At the rev-vdW-DF2 level, the band of the bend of SiH bonded to two Cl and Si (the lower in wavenumber of 2 such; one mode per cell) at the reacting site after the step SiH2Cl2(g) → SiHCl2* + H* (at the two atoms of one dimer (bare Si and bare Si)) on clean Si0.75Ge0.25(001)-2×1 (cell covering 2.4 square nanometres) (remark: the product may have lower forms) shows a harmonic normal-mode frequency of 710 cm-1.

According to RPBE at r2SCAN's lattice, the point defect H(i) in monoclinic zirconium(IV) oxide (P21/c) (charge +1, C1 symmetry, local vibrational mode: the highest of 2, mainly a stretch of O-H) has a mode frequency (harmonic) of 3447 cm-1.

According to r2SCAN+rVV10, the band of the symmetric N-H stretch of weakly hydrogen-bonded NH2 bonded to Si (2 modes per cell) at the reacting site before the step N-H* + SiMe2(NMe2)2 → N-SiMe2(NMe2)* + HNMe2 on β-Si3N4(0001) with 6.0 NH2 and 6.0 NH per nm² (1.5 nm² cell) (remark: such values missed their lab check in r2SCAN+rVV10) has an intensity-weighted ⟨ν̃_harm⟩ of 3498 cm-1 and a harmonic frequency ω of the deuterated analog (D for H) of 2529 cm-1.

According to r2SCAN+rVV10, the band of the antisymmetric deformation of GeH3 bonded to Ge (4 modes per cell) at the reacting site after the step Ge2H6(g) → GeH3* + GeH3* (at neighbouring atoms of two dimers in one row (bare Ge and bare Ge)) on (001) face of silicon (2×1 structure, rest of the surface covered with H) (cell covering 2.4 square nanometres) (remark: the product may have lower forms) has an intensity-weighted ⟨ν̃_harm⟩ of 873 cm-1 and a harmonic frequency ω of the deuterated analog (D for H) of 621 cm-1.

According to ωB97X-D3(BJ), gaseous CFBr⁺ (doublet, cation of: bromofluoromethylene) has a vibrational wavenumber in the harmonic approximation (mode 1 out of 3, lowest first) of 400 cm-1, a vibrational wavenumber in the harmonic approximation (mode 2 out of 3, lowest first) of 783 cm-1 and a vibrational wavenumber in the harmonic approximation (mode 3 out of 3, lowest first) of 1534 cm-1.

At the r2SCAN+rVV10 level, the band of the rock of CH3 bonded to N (mixed with the antisymmetric N-C stretch of CH3 bonded to N; the 4th highest in wavenumber of 4 such; one mode per cell) at the reacting site before the step O-H* + O-SiMe2(NMe2)* → (O)2SiMe2* + HNMe2 (earlier: SiMe2(NMe2)2 binds at O-H and loses NMe2 as HNMe2) on a-SiO2 terminated by OH at an areal density of 4.1 nm⁻² (cell covering 1.5 square nanometres) (remark: such values missed their lab check in r2SCAN+rVV10; one small patch, and a learned potential made the glass) shows a harmonic normal-mode frequency of 1072 cm-1.

According to HSE06 at r2SCAN's lattice, Al on Hf's site next to interstitial H in monoclinic HfO2 (P21/c) (charge 0, C1 symmetry, local vibrational mode: the 2nd highest of 2, a bend or wag of H across its bond to O) has a mode frequency (harmonic) of 977 cm-1.

According to r2SCAN+rVV10, the band of the bend of OH bonded to two Al (the 3rd highest in wavenumber of 3 such; 2 modes per cell) at the reacting site before the step O-H* + MoF6 → O-MoF5* + HF on hydroxylated α-Al2O3(0001), with 15.3 bridging OH per nm² (1.4 nm² cell) (remark: such values missed their lab check in r2SCAN+rVV10; less sure, as it couples to atoms that were held) has an intensity-weighted ⟨ν̃_harm⟩ of 763 cm-1 and a harmonic frequency ω of the deuterated analog (D for H) of 610 cm-1.

According to ωB97X-D3(BJ), gaseous NbO2Cl⁻ (doublet, anion of: chlorodioxoniobium) has a vibrational wavenumber in the harmonic approximation (mode 1 out of 6, lowest first) of 94 cm-1, a vibrational wavenumber in the harmonic approximation (mode 2 out of 6, lowest first) of 150 cm-1, a vibrational wavenumber in the harmonic approximation (mode 3 out of 6, lowest first) of 273 cm-1, a vibrational wavenumber in the harmonic approximation (mode 4 out of 6, lowest first) of 376 cm-1, a vibrational wavenumber in the harmonic approximation (mode 5 out of 6, lowest first) of 913 cm-1 and a vibrational wavenumber in the harmonic approximation (mode 6 out of 6, lowest first) of 968 cm-1.

At the RPBE at r2SCAN's lattice level, a nearest-neighbor Si(C)–H(i) pair in 4H-carborundum (4H polytype, charge +1, Cs symmetry, local vibrational mode: the 3rd highest of 3, mostly of atoms other than the defect's H, in a phonon gap) (remark: its lab check passed, but had no case like this) shows a mode frequency (harmonic) of 672 cm-1.

According to RPBE at r2SCAN's lattice, interstitial B in zinc-blende SiGe (F-43m) (an ordered alloy, charge +1, C3v symmetry, local vibrational mode: the 3rd highest of 3 found about its light atoms, mostly of atoms other than the defect's B, 2-fold degenerate, in a phonon gap) (remark: its lab check passed, but had no case like this; the structure may be metastable in r2SCAN; further local modes may be missing) has a vibrational wavenumber in the harmonic approximation using a cell with 64 sites and a single k point of 258 cm-1.

At the PBEsol at r2SCAN's lattice level, the point defect N(i) in ordered Hf0.5Zr0.5O2 (Pc) (polar orthorhombic phase, Hf and Zr in alternate (001) planes, charge -1, at a 3-fold site of O, C1 symmetry, local vibrational mode: the only one, mainly a stretch of O-N) (remark: its lab check passed, but had no case like this) shows a mode frequency (harmonic) of 920 cm-1.

According to rev-vdW-DF2, the band of the antisymmetric N-C stretch of CH3 bonded to N (mixed with the skeletal bend at Al bonded to four N; one mode per cell) at the reacting site after the step SiMe3(NMe2) → SiMe3* + NMe2* on bare AlN(10-10) (cell covering 0.9 square nanometres) (remark: the product may have lower forms) has a harmonic normal-mode frequency of 1143 cm-1.

At the ωB97X-D3(BJ) level, gaseous MoF2⁻ (sextet, anion of: molybdenum difluoride) (remark: a ground state's spin is unsure) shows a vibrational wavenumber in the harmonic approximation (mode 1 out of 4, lowest first) of 91 cm-1, a vibrational wavenumber in the harmonic approximation (mode 2 out of 4, lowest first) of 93 cm-1, a vibrational wavenumber in the harmonic approximation (mode 3 out of 4, lowest first) of 456 cm-1 and a vibrational wavenumber in the harmonic approximation (mode 4 out of 4, lowest first) of 461 cm-1.

According to rev-vdW-DF2, the band of the antisymmetric deformation of CH3 bonded to Si (6 modes per cell) at the reacting site after the step O-H* + SiMe3(NMe2) → O-SiMe3* + HNMe2 on hydroxylated MgO(111), with 13.1 bridging OH per nm² (0.9 nm² cell) (remark: such values missed their lab check in r2SCAN+rVV10; the product may have lower forms) has an intensity-weighted ⟨ν̃_harm⟩ of 1435 cm-1.

According to DFT (PBEsol), the band of the Ge-O stretch of OH bonded to Ge (2 modes per cell) at the reacting site after the step O-H* + SiMe3(NMe2) → O-SiMe3* + HNMe2 on (OH + H)/Ge(100)-(2×1) with one pair on every dimer and all pairs oriented alike along the row (cell covering 1.3 square nanometres) (remark: the product may have lower forms) has an intensity-weighted ⟨ν̃_harm⟩ of 642 cm-1.

At the PBEsol at r2SCAN's lattice level, a nearest-neighbor B(Ga)–V(Ga) pair in gallium mononitride (charge -3, C1 symmetry, local vibrational mode: the 3rd highest of 6 found about its light atoms, in a phonon gap) (remark: its lab check passed, but had no case like this; the defect has a further local mode, which wasn't calculated; further local modes may be missing) shows a mode frequency (harmonic) of 511 cm-1.

At the r2SCAN meta-GGA level, a nearest-neighbor C(i)–H(i) pair in carbon (Fd-3m) (charge -1, Cs symmetry, local vibrational mode: the 6th highest of 7 found about its light atoms, an asymmetric C-C-C stretch) shows a mode frequency (harmonic) of 1482 cm-1 and a harmonic frequency with ¹³C substituted for ¹²C at the defect C atom of 1453 cm-1.